First-principles data

MnNaNbO<sub>3</sub> (P3m1, #156) / r²SCAN+U / net magnetization after relaxing the spin orientations 0.00 T / net magnetisation per magnetic atom with non-collinear spins allowed 0.00 Bohr magnetons
Mo<sub>3</sub>O<sub>6</sub>Y (Ia-3, #206) / r²SCAN+U / net magnetization after relaxing the spin orientations 0.00 T / energy of the FM state above the lowest magnetic order (collinear or noncollinear) 20 meV per magnetic atom
Ba2NiSbO6 (R-3m) / r²SCAN / net magnetization after relaxing the spin orientations 0.00 T / energy of the FM state above the lowest magnetic order (collinear or noncollinear) 17 meV per magnetic atom
Ag11Mg11Fe3AlO3F39 (R3) / r²SCAN / net magnetization after relaxing the spin orientations 0.00 T / net magnetisation per magnetic atom with non-collinear spins allowed 0.00 Bohr magnetons